Simulation summary

formula  space group  method  result
WNi2Rh2  C2/m  r2SCAN  minimum Ni–Ni interatomic distance 2.54 Å; minimum W–Ni interatomic distance 2.58 Å; minimum Rh–Rh interatomic distance 2.60 Å
triclinic MnCrTi₃(PO₄)₆  P1, No. 1  r2SCAN+U  elastic constant C45 -2.6 GPa; elastic constant C46 5.9 GPa; elastic constant C56 12.9 GPa
tetragonal NbW₇  P4/mmm, No. 123  r2SCAN  unscreened Drude ħω_p 6.38 eV; plasmonic figure of merit −ε′/ε″ at 633 nm 0.02; αs (opaque sample) 37 %; luminous transmittance T_lum for a 10 nm thin film 19 %; mean ε2 over 800–2500 nm (interband only, no Drude term) 27
orthorhombic Mg₃Zn₃Al₈  Immm, No. 71  r2SCAN  plasma frequency ωp 6.40 eV; rms Fermi velocity ⟨v_F²⟩^(1/2) 9.51 ×10⁵ m/s; electrical resistivity times electron MFP 12.1 ×10⁻¹⁶ Ω m²; ħω_p,min 5.76 eV; Drude plasma energy (maximum over directions) 6.91 eV; ρ0λ along the best axis 10.4 ×10⁻¹⁶ Ω m²
tetragonal Ti₃TaIr₂  P4/mmm, No. 123  r2SCAN  real relative permittivity (n² − k²) at 633 nm 0.78; imaginary dielectric function ε2(633 nm) 21
cubic Rb₂LiCuCl₆  Fm3̄m, No. 225  r2SCAN  formation energy from the elements -1.55 eV atom⁻¹
Ac4N2Te2S  C2/m  r2SCAN+rVV10  energy separation between the two highest valence bands 0.39 eV
Zr6P2N  C2/m  r2SCAN  V/N 17.9 Å3/atom
MoRuP  P-62m  r2SCAN  ε″ (interband, 0.5 eV) 52; ε″ (interband, 0.75 eV) 37; ε″ (interband, 1 eV) 35; ε″ (interband, 1.25 eV) 38; ε″ (interband, 1.5 eV) 44; ε″ (interband, 2 eV) 32
LiVH4P4O14  P-1  HSE06  calculated lowest direct bandgap 3.62 eV
rhombohedral Sc₄Ni₂PdAg  R3̄m, No. 166  r2SCAN  formation energy from the elements -0.49 eV atom⁻¹
monoclinic La₂MoCrC₃  Cm, No. 8  r2SCAN  elastic constant C11 203 GPa; elastic constant C12 104 GPa; elastic constant C13 70.6 GPa; elastic constant C22 170 GPa; elastic constant C23 48.0 GPa; elastic constant C33 237 GPa
Nb2Ni  I4/mcm  r2SCAN  shear modulus μ 65.9 GPa; tensile modulus 178 GPa; Poisson ratio 0.35; density ρ 8.69 g cm⁻³; hydrostatic bulk modulus 203 GPa; universal anisotropic index 0.29
SrAg2P2  I4/mmm  r2SCAN  Sr 4d partial density of states at the Fermi level per eV per Sr atom 0.35; Ag 4d partial density of states at the Fermi level per eV per Ag atom 0.048; P 3p partial density of states at the Fermi level per eV per P atom 0.29
rhombohedral TlCeIn₂I₆  R3, No. 146  r2SCAN+U  net magnetization 0.024 T
orthorhombic CsRbPdI₄  Pmmm, No. 47  r2SCAN+rVV10  number of 5p electrons per cesium atom in filled states 6.0; DOS-weighted average of E − E_VBM over occupied Cs 5p states -7.44 eV; number of 4p electrons per rubidium atom in filled states 6.0; DOS-weighted average of E − E_VBM over occupied Rb 4p states -10.08 eV; number of 4d electrons per palladium atom in filled states 9.2; DOS-weighted average of E − E_VBM over occupied Pd 4d states -1.66 eV
orthorhombic Sc₅Sb₂Te₂  Cmce, No. 64  r2SCAN  Sc 3d partial density of states at the Fermi level per eV per Sc atom 1.27; Sb 5s partial density of states at the Fermi level per eV per Sb atom 0.008; Sb 5p partial density of states at the Fermi level per eV per Sb atom 0.10; Te 5s partial density of states at the Fermi level per eV per Te atom 0.005; Te 5p partial density of states at the Fermi level per eV per Te atom 0.053
triclinic Ce₂Ge₃O₉  P1̄, No. 2  r2SCAN+U  elastic constant C45 1.0 GPa; elastic constant C46 8.4 GPa; elastic constant C56 1.7 GPa
monoclinic RbBa₂TeO₆  P2₁/c, No. 14  r2SCAN  magnetic moment 0.10 μB per atom
triclinic Na₈CmO₆  P1̄, No. 2  r2SCAN  electron DOS mass mde 3.4 m_0; effective DOS Nc (T = 300 K) 1.6e+20 cm⁻³; E(next same-spin CB) − E(lowest CB) 2.34 eV; opposite-spin CB edge relative to the overall CB minimum 2.06 eV; effective mass of holes 6.3 m_0; m*_DOS,h 7.9 m_0
FePd2  I4/mmm  r2SCAN  main component Vzz of the EFG tensor at Fe 2.96 ×10²¹ V/m²; EFG asymmetry parameter η at the Fe site 0.00; main component Vzz of the EFG tensor at Pd 3.60 ×10²¹ V/m²; EFG asymmetry parameter η at the Pd site 0.00; Pd quadrupolar coupling magnitude 57.5 MHz; Pd NQR frequency ν_NQR (highest line) 17.3 MHz
orthorhombic YSc  Pnma, No. 62  r2SCAN  density of electronic states at εF 0.87 per eV per atom
orthorhombic La₄FeSn₈  Pmm2, No. 25  r2SCAN  magnetic moment 0.00 μB per atom
hexagonal Cu₆ZnIn  P6̄m2, No. 187  r2SCAN  formation energy from the elements -0.02 eV atom⁻¹